rhombohedral CdZnSeTe(11-20) slab in R3m, #160, t_film = 6.6 Å
functional: PBE+D3
ionization potential (IP): 5.34 eV

rhombohedral CsBiF₆(11-20) slab in R-3, #148, t_film = 12.4 Å
functional: DFT (PBE)
ionization potential (IP): 9.50 eV

MoO3, sheet
functional: HSE06@PBE
ionization potential (IP): 9.58 eV

SnSe, freestanding sheet
functional: revTPSS
ionization potential (IP): 4.18 eV

In6Se5S, sheet
functional: LAK
remark: doubtful
ionization potential (IP): 6.42 eV

Ga₂AlP₂Sb, thin (11-20)-oriented layer, roughly 8 angstroms thick, using the ordered phase's crystallographic axes
functional: DFT (PBEsol)
ionization potential (IP): 5.04 eV

Cd2AsPSe6 in R3, sheet, 1 layer
functional: DFT-LDA
remark: doubtful
ionization potential (IP): 6.02 eV

BiSbSeTe₂, freestanding sheet
functional: DFT (PBEsol)
remark: doubtful
ionization potential (IP): 5.54 eV

c-BN(110) slab, t_film = 3.8 Å
functional: HSE06@PBE
ionization potential (IP): 7.17 eV

rhombohedral InAlSe₃(11-20) slab in R3c, #161, t_film = 10.0 Å
functional: DFT (PBEsol)
ionization potential (IP): 5.79 eV

chalcopyrite AgGaSe₂(110) slab in I-42d, #122, t_film = 4.2 Å
functional: vdW-DF2
ionization potential (IP): 6.19 eV

BiSb3SeTe5 in Cm, (010) surface, 4.3 Å film
functional: r2SCAN+D3(BJ)
ionization potential (IP): 5.21 eV

trigonal MgZn₂S₂Se(11-20) slab in P3m1, #156, t_film = 5.9 Å
functional: HSE06@PBE
ionization potential (IP): 6.76 eV

ScSb₃Se₂Te₄, Ti_Sb (site 2 of 3) in a sheet, substituted fraction x = 1/6
functional: DFT (PBE)
remark: doubtful
ionization potential (IP): 4.17 eV

monoclinic InGaAlN₃(100) slab in P2₁, #4, t_film = 9.8 Å
functional: HSE06@PBE
ionization potential (IP): 6.36 eV

Zn5S3SeTe in Imm2, (100) surface, 3.9 Å film
functional: LAK
ionization potential (IP): 5.18 eV